{"formula": "AlSnF₅", "sg": "Immm, orthorhombic", "case": "(011) facet, another cut of the same face", "xc": "r2SCAN+rVV10", "surface energy [J/m²]": 0.45}
{"formula": "Ce₅Hf₂O₁₂", "sg": "C2/m, monoclinic", "case": "(111̄) facet", "xc": "r²SCAN", "work function [eV]": 2.45}